Compound, Case, Method, Remark, C_Q(¹⁷O) [MHz], η (EFG)
a-InGaZnO₄ at a low density of 5.24 g/cm³, "O atom (bonded to 1 In and 3 Zn at 1.89 to 2.40 Å), pristine, quenched model 3", r2SCAN, such values missed their lab check; a learned potential made the glass, 2.80, 0.19